Simulation summary

Task: estimate the rev-vdW-DF2 result for an ordered monolayer of the phosphonic acid C6H6F9O3P (R-PO(OH)2 → RPO3H* + ½ H2, R = 1H,1H,2H,2H-perfluorohexyl) on pristine Cu(111) (grafting density 3.04 molecules/nm², 1 per simulation cell) (remark: this kind of calculation missed its lab check; such changes were mostly too negative).
Answer: work function change upon coating 0.38 eV